HSE run on Mg2ZrO4 (C2/m), neutral O vacancy (next to 2 Mg and 2 Zr), 42-atom cell finished: calculated largest Eg near the Fermi energy = 2.973 eV, calculated gap between the highest occupied and lowest unoccupied levels = 2.309 eV
WC run on V2GaC MAX phase, Y dopant on a vanadium site, 6.25% Y substitution finished: DOS within ~0.4 eV of EF = 0.573 states/eV per atom